Computed values

- rhombohedral silver aluminum sulfide in R-3m, rhombohedral: DFT (r2SCAN) ΔHf -0.88 eV per atom
- Y2ScCu3O6 in C2/m: DFT (r2SCAN) average distance d_avg from Cu to the 2 nearest atoms 1.813 Å
- zinc blende gallium nitride, uniaxial strain ∥ [111]: -3%: Tersoff (force field) E_strain 10.33 meV per atom, uniaxial stress σ (positive in tension) -9.609 GPa
- monoclinic MgCd2Sc6In3 in C2/m, monoclinic: hybrid DFT (HSE06) cell volume per atom 22.3 Å^3/atom